| Formula | Space group | System | Theory | Work function Φ [eV] | experiment |
|---|---|---|---|---|---|
| YPdGa | Pnma, no. 62 | (0 0 1) face, outermost layer Ga, subsurface Pd | r2SCAN meta-GGA | 4.09 | - |
| DyMgIn | P-62m, no. 189 | (10-10) face, outermost layer Mg, subsurface DyMgIn | r2SCAN meta-GGA | 3.48 | - |
| Zr3NiO | Cmcm, no. 63 | (0 2 1) face, outermost layer a half layer of Zr, subsurface O | r2SCAN meta-GGA | 3.65 | - |
| Ti3SiC2 | P63/mmc, no. 194 | (0001) face, outermost layer Ti, subsurface C | r2SCAN meta-GGA | 4.72 | Ti3SiC2 (P63/mmc): work function 5.07 eV |